First-principles data

compound, space group, functional, result
SrLaIr4Ge4, "Cmmm, no. 65", MACE-MPA-0 (machine-learned potential), lowest optical phonon at the zone centre (negative if imaginary) 63.56 cm⁻¹
B7P3As2Sb2, "R3m, no. 160", r²SCAN, formation energy 0.0 eV/atom